Computed values

We ran GGA-PBE on CuGaTe2 (space group P4/mmm) and found that its formation energy is -0.07 eV/atom. Experiment gives CuGaTe2 (I-42d) a formation enthalpy of -168.2 kJ/mol, or -0.4358 eV/atom.
We ran rev-vdW-DF2 on SnMoSe4 (space group P-3m1) and found that its atomic volume is 22.8 A^3/atom.